First-principles data

- ReKBr₆ (R3̄), -2% biaxial strain in the (0001) plane: GGA-PBEsol total magnetic moment per atom 0.25 μB per atom
- MnYCu₂Se₄ (I4̄2m): PBEsol+DMFT highest long-lived on-site d-electron moment in the paramagnetic (PM) phase 4.146 μ_B, largest instantaneous d-electron local moment 4.236 μ_B
- PtPd₂Yb (P4/mmm), +1.6% biaxial strain in the (001) plane, other dimensions held: HSE mean carrier speed at the Fermi energy 2.253 10⁵ m/s, elastic strain energy 6.913 meV per atom, direction-averaged in-plane stress σ_ip (positive for tension) 3.867 GPa
- In₂Ni₂Mg₃ (R3̄m): r²SCAN volume per atom 17.6 Å^3/atom